{"formula": "rock-salt GaN", "sg": "Fm-3m", "xc": "DFT-PBE", "relative energy vs. the wurtzite polymorph [meV per atom]": 479.3}
{"formula": "layered hexagonal AlN", "sg": "P6₃/mmc, hexagonal", "xc": "DFT-PBE", "relative energy vs. the wurtzite polymorph [meV per atom]": 115.4}
{"formula": "InN", "sg": "P63/mmc", "xc": "DFT-PBE", "relative energy vs. the wurtzite polymorph [meV per atom]": 380.1}